Task: estimate the LDA result for ZrInZn₂ in P4/mmm.
Answer: theoretical electronic band gap 0.00 eV

Task: estimate the SCAN result for ZrV₄Mo₃ in P4/mmm.
Answer: theoretical electronic band gap 0.00 eV

Task: estimate the HSEsol+SOC result for Ga₄PAs₂Sb in R3m (remark: doubtful: the gap is so narrow that the bands may be crossed or inverted).
Answer: theoretical electronic band gap 0.09 eV

Q: What does HSE06 give for Cd₃ZnS₃Te in Pm (+0.5% biaxial strain in the (010) plane)?
A: The theoretical electronic band gap is 1.63 eV.

Task: estimate the HSE06 result for Ru₂GaP in P4/mmm (on the lattice of Ru2AlP).
Answer: theoretical electronic band gap 0.00 eV

Q: What does PBEsol+DMFT give for L12 PtNi3 in Pm-3m (+1.5% biaxial strain in the (001) plane)?
A: The theoretical electronic band gap is 0.00 eV.

Task: estimate the r2SCAN result for Na₄Ag₂BrCl₅ in Cmmm.
Answer: theoretical electronic band gap 2.29 eV

Task: estimate the LDA result for BaCaMg2In2 in P-3m1.
Answer: theoretical electronic band gap 0.00 eV